Simulation summary

- Rb4 Sb4 Ti1 Zr1 (space group I222, No. 23): hybrid DFT (HSE06) θD from elastic constants 126.6 K
- Ba2 O6 Pb1 Ti1 (space group P4/mmm, No. 123): DFT-PBEsol average volume per atom 14.1 Å^3/atom
- Co2Cu3NiAl6 (space group Pm): PBEsol+DMFT max. long-lived d moment (PM state) 0.215 μ_B, largest instantaneous d-electron local moment 1.316 μ_B, mass enhancement factor 1.283
- Cr1 N6 Ta1 W4 (space group P-6m2, No. 187): MACE-MPA-0 (machine-learned potential) bulk modulus K 371 GPa
- Mo1 Rh1 Ti2 (space group Pm-3m, No. 221): DFT-PBEsol E_f -0.53 eV/atom
- Al1 Fe1 Ru2 (space group Fm-3m, No. 225), spins up-up-down-down: DFT-PBEsol (remark: doubtful) total energy with respect to the ferromagnetically initialised state 83.11 meV per Fe atom
- Cr2 Pd1 Te6 (space group P-31m, No. 162): PBEsol+SOC magnetization M 0.56 μB/atom
- tellurium (space group P212121, No. 19): rev-vdW-DF2 D(E) averaged from about 0.4 eV below to about 0.4 eV above EF 0.488 states/eV per atom
- Ag2 P2 Se7 (space group C2/m, No. 12): BEEF-vdW D(E) averaged from about 0.4 eV below to about 0.4 eV above EF 0.803 states/eV per atom
- Ga2GeO5 (space group Pnnm), at 20 GPa: DFT (r2SCAN) theoretical minimum direct band gap 3.762 eV
- Ge1 Ni5 Si1 (space group P4/mmm, No. 123): DFT-PBEsol E_f -0.40 eV/atom
- Mg1 Mn1 Ru2 (space group R-3m, No. 166): hybrid DFT (HSE06) magnetization M 0.37 μB/atom